Computed values

DFT (r2SCAN) gives Sc2Cu (Pnma) a colour CIELAB (L*) of 75, a colour CIELAB (a*) of 4, a colour CIELAB (b*) of 4 and a colour CIELAB (C*) of 6.

r²SCAN shifted to the HSE06 gap gives hexagonal LaHS (P63/mmc) a refractive index at 589 nm (across c) of 2.69 and a refractive index at 589 nm (along c) of 2.62.

DFT (r2SCAN) gives tetragonal CoFeLaSi2 (I-4m2) a nearest neighbours (Co–Si) of 2.30 Å, a nearest neighbours (Fe–Si) of 2.30 Å and a nearest neighbours (La–Si) of 3.19 Å.

DFT (r2SCAN) gives monoclinic PtCuSe4 (P2/m) a field gradient Vzz (Cu) of 2.49 ×10²¹ V/m², a field gradient's asymmetry (Cu) of 0.24, a quadrupole coupling size (Cu) of 13.3 MHz and a highest NQR line (Cu) of 6.70 MHz.